Computed values

When Fe substituting for Pt in Y2Pt2Sn in P4/mbm (1 in 12) is calculated with DFT-HSE06, the average DOS within approximately ±0.4 eV of the Fermi level is 0.387 states/eV per atom, the spin polarisation near the Fermi level is -2.44 %, the total magnetic moment per cell is 2.564 μ_B and the maximum spin magnetic moment on a single atom is 2.920 μ_B.
We ran DFT (LDA) on Zr3MgN4 in I4/mmm and found that its average DOS within approximately ±0.4 eV of the Fermi level is 0.220 states/eV per atom.
When a neutral copper vacancy in CuBa2O2F2 in I4/mmm (35-atom host supercell) is calculated with DFT-PBEsol, the average DOS within approximately ±0.4 eV of the Fermi level is 0.152 states/eV per atom.
We ran vdW-DF on MgRhGa in P31m and found that its average DOS within approximately ±0.4 eV of the Fermi level is 0.384 states/eV per atom.